First-principles data

| Crystal | Space group | System | Method | Mean EB(Hg 4f7/2) with the core hole included [eV] | ΔEB of Hg 4f7/2 (max − min over sites) [eV] |
|---|---|---|---|---|---|
| cubic AsBr₆Cs₂Hg | No. 225 | element: Hg | r²SCAN, with a core hole | 98.95 | 0.00 |